DFT results

When ScPO4 (100) with a TiAl (101) overlayer is calculated with r2SCAN+rVV10 with HSE06 band edges, the electron barrier height is 1.87 eV.
When CaO (001) with a Ta (110) overlayer is calculated with r2SCAN+rVV10 with HSE06 band edges, the electron barrier height is 1.19 eV.
We ran r2SCAN+rVV10 with HSE06 band edges on a NbSe3 (001) (P2_1/m)/HfZrO4 (001) (P2_1) [ferroelectric hafnia (100)] Schottky contact (remark: this method failed a lab check: a barrier's change between two metals on one substrate) and found that its electron barrier height is 2.36 eV and its hole barrier height is 3.35 eV.
When a ZrC/BeTe (001) Schottky contact is calculated with r2SCAN with HSE06 band edges (remark: this method failed a lab check: a barrier's change between two contacts on one III–V crystal; this method failed a lab check: a barrier's change between two nitrides or other such compounds on Si or Ge), the electron barrier height is 1.73 eV and the hole barrier height is 0.68 eV.
We ran r2SCAN with HSE06 band edges on an ErZn12/CdTe (110) Schottky contact (remark: this method failed its lab check; 4f levels left out) and found that its electron barrier height is 0.42 eV and its hole barrier height is 0.83 eV.
When Ti3Ir on AlGaSb2(001) is calculated with r2SCAN with HSE06 band edges (remark: this method failed its lab check), the electron barrier height is 0.53 eV and the hole barrier height is 0.32 eV.
When a TiAl (101) (P4/mmm)/ZnGeO3 (0001) (R-3) Schottky contact is calculated with r2SCAN+rVV10 with HSE06 band edges (remark: this method failed a lab check: a barrier's change between two metals on one substrate), the electron barrier height is 0.43 eV and the hole barrier height is 4.03 eV.
We ran r2SCAN+rVV10 with HSE06 band edges on a PdSi (111) (Pnma)/AgInO2 (01-12) (R-3m) Schottky contact (remark: this method failed a lab check: a barrier's change between two metals on one substrate) and found that its electron barrier height is -0.18 eV and its hole barrier height is 1.80 eV.
When Sn-ended CaSnO3 (010) with an Os (0001) overlayer is calculated with r2SCAN+rVV10 with HSE06 band edges, the electron barrier height is 1.60 eV.
We ran r2SCAN+rVV10 with HSE06 band edges on a Mn3Ga (112) (I4/mmm)/Al2O3 (01-12) (R-3c) Schottky contact (remark: this method failed a lab check: a barrier's change between two metals on one substrate) and found that its electron barrier height is 3.74 eV and its hole barrier height is 4.46 eV.
We ran r2SCAN with HSE06 band edges on Ta3B4 on β-Ga2O3(001) (remark: this method failed its lab check) and found that its electron barrier height is -0.04 eV and its hole barrier height is 4.23 eV.
We ran r2SCAN+rVV10 with HSE06 band edges on a PdHg (101) (P4/mmm)/SrSnO3 (010) (Pnma) Schottky contact (remark: this method failed a lab check: a barrier's change between two metals on one substrate) and found that its electron barrier height is 1.09 eV and its hole barrier height is 2.48 eV.
We ran r2SCAN+rVV10 with HSE06 band edges on Pm-3m YB6(110) on I4mm BaSrTi2O6(100) [perovskite (110)] (remark: this method failed a lab check: a barrier's change between two metals on one substrate) and found that its electron barrier height is 0.42 eV and its hole barrier height is 2.88 eV.
We ran r2SCAN with hybrid band edges on an amorphous Ge0.8B0.2O1.9/4H-SiC gate stack (remark: a learned potential made the glass; this method failed a lab check: barrier for electrons) and found that its ΔEc (insulator relative to the semiconductor) is 0.392 eV.
We ran r2SCAN+rVV10 with HSE06 band edges on a LaRh2 (110) (Fd-3m)/SiGe (110) (F-43m) Schottky contact (remark: this method failed a lab check: a barrier's change between two metals on one substrate) and found that its electron barrier height is 0.88 eV and its hole barrier height is 0.13 eV.
We ran r2SCAN with HSE06 band edges on TiB2 on SiGe(110) (remark: this method failed its lab check) and found that its electron barrier height is 0.68 eV and its hole barrier height is 0.36 eV.